DFT results

tetragonal intermetallic MnPt8 (I4/mmm), C_{i}^{×}, supercell size: 27 atoms | r2SCAN meta-GGA | electronic density of states near the Fermi level (within about 0.4 eV) 0.874 states/eV per atom | spin polarization P close to the Fermi level 7.43 % | total spin moment per cell 16.65 μB | maximum site-projected spin moment 4.098 μB
triclinic intermetallic Mn6Al11Tl (P-1), long dopant–dopant distance | HSE06 hybrid DFT (remark: not the ground state) | electronic density of states near the Fermi level (within about 0.4 eV) 0.402 states/eV per atom | spin polarization P close to the Fermi level -23.73 % | total spin moment per cell 38.02 μB | maximum site-projected spin moment 3.724 μB
monoclinic tin platinum selenide SnPt3Se8 (C2/m), Pt_{i}^{×}, supercell size: 24 atoms | rVV10 (remark: doubtful: it relaxed to a cell whose proportions differ from the given one's by over 8%) | electronic density of states near the Fermi level (within about 0.4 eV) 0.275 states/eV per atom
MnSnSe4 (P-1) | rVV10 (remark: doubtful: it relaxed to a cell whose proportions differ from the given one's by over 8%) | electronic density of states near the Fermi level (within about 0.4 eV) 0.401 states/eV per atom | spin polarization P close to the Fermi level -5.48 % | isotropic shear modulus μ (Hill approximation) 16.65 GPa | E_Hill 43.73 GPa | maximum site-projected spin moment 2.934 μB | Hill-averaged Poisson ratio 0.314
orthorhombic intermetallic U3Ga5 (Cmmm), Ge_{Ga} (site 2 of 3), doped with 10% germanium | BEEF-vdW | electronic density of states near the Fermi level (within about 0.4 eV) 1.408 states/eV per atom | spin polarization P close to the Fermi level 39.35 % | total spin moment per cell 14.57 μB | maximum site-projected spin moment 2.406 μB
monoclinic hafnium titanium molybdenum nitride HfTiMo2N2 (Pm), B_{i}^{×}, supercell size: 24 atoms | DFT (PBEsol) | electronic density of states near the Fermi level (within about 0.4 eV) 0.466 states/eV per atom
Sc3RuAg2 (P4/mmm), neutral Ru vacancy, 24-atom cell | DFT (PBEsol) | electronic density of states near the Fermi level (within about 0.4 eV) 0.825 states/eV per atom
La2AgCu4Ge3 (P-4m2), Zn substituting for Ge (4-fold site), 1 in 12 | r2SCAN+SOC | electronic density of states near the Fermi level (within about 0.4 eV) 0.386 states/eV per atom
LiLaSn2 (Cmcm) | HSEsol | electronic density of states near the Fermi level (within about 0.4 eV) 0.227 states/eV per atom
HfMoS2Te2 (Cm) | DFT-LDA | electronic density of states near the Fermi level (within about 0.4 eV) 0.446 states/eV per atom
rhombohedral Y8BTe4S3 (R-3m) | optPBE-vdW | electronic density of states near the Fermi level (within about 0.4 eV) 0.344 states/eV per atom
hexagonal intermetallic Mg2Cu3Zn (P6_3/mmc), Zn_{Mg}^{×}, supercell size: 36 atoms | HSE06 hybrid DFT | electronic density of states near the Fermi level (within about 0.4 eV) 0.290 states/eV per atom
monoclinic intermetallic Ti3CuAl2 (P2/m), Mn_{Cu}, on 1 of 4 sublattice sites | r2SCAN meta-GGA | electronic density of states near the Fermi level (within about 0.4 eV) 0.887 states/eV per atom
monoclinic WNb2S5Se (Cm), V_{Nb}^{×}, supercell size: 36 atoms | r2SCAN meta-GGA | electronic density of states near the Fermi level (within about 0.4 eV) 0.528 states/eV per atom
orthorhombic manganese gold germanide MnAu14Ge (Amm2) | vdW-DF-C09 | electronic density of states near the Fermi level (within about 0.4 eV) 0.373 states/eV per atom | spin polarization P close to the Fermi level -11.00 % | maximum site-projected spin moment 4.112 μB
Mo2Zr Laves phase | HSE06 hybrid DFT | electronic density of states near the Fermi level (within about 0.4 eV) 0.403 states/eV per atom
tetragonal intermetallic W2CoPt (I4/mmm), W_{Pt}^{×}, supercell size: 36 atoms | HSE06 hybrid DFT | electronic density of states near the Fermi level (within about 0.4 eV) 0.450 states/eV per atom
Ca2MgAl3 (R-3m), Sn substituting for Al, 1 in 24 | DFT (PBEsol) | electronic density of states near the Fermi level (within about 0.4 eV) 0.557 states/eV per atom
MoMnNi14 (P4/mmm) | DFT (PBEsol) | electronic density of states near the Fermi level (within about 0.4 eV) 1.490 states/eV per atom | spin polarization P close to the Fermi level -17.18 % | maximum site-projected spin moment 2.974 μB
Fe5CoPt2 (I4/mmm), neutral Pt vacancy, 32-atom cell | r2SCAN meta-GGA | electronic density of states near the Fermi level (within about 0.4 eV) 0.779 states/eV per atom | spin polarization P close to the Fermi level -66.27 % | total spin moment per cell 67.83 μB | maximum site-projected spin moment 2.993 μB
orthorhombic intermetallic RuRhPtAl3 (Amm2), V_{Al}^{×} (next to 6 Al, 2 Pt, 4 Rh and 2 Ru), supercell size: 24 atoms | DFT (PBEsol) | electronic density of states near the Fermi level (within about 0.4 eV) 0.244 states/eV per atom
tetragonal intermetallic ScVAu4 (P4/mmm) | DFT (PBEsol) | electronic density of states near the Fermi level (within about 0.4 eV) 0.554 states/eV per atom | spin polarization P close to the Fermi level 40.41 % | maximum site-projected spin moment 1.527 μB
triclinic intermetallic Y9ZrIn6 (P-1), small pair separation | r2SCAN+SOC | electronic density of states near the Fermi level (within about 0.4 eV) 0.755 states/eV per atom
Ba3CaMg4 (P4/mmm), In substituting for Mg (9-fold site), 1 in 16 | HSE06 hybrid DFT | electronic density of states near the Fermi level (within about 0.4 eV) 0.768 states/eV per atom